First-principles data

| Formula | Space group | Functional | cv at 298 K [kJ/(kg K)] |
|---|---|---|---|
| In2Ga3P3S3 | Pmm2 | r²SCAN | 0.389 |